crystal, space group, case, method, electron work function [eV]
V₃Rh₂Pt, "P4/mmm, No. 123", "(1 1 0) surface plane, 5.7 Å thick layer", HSE06, 4.64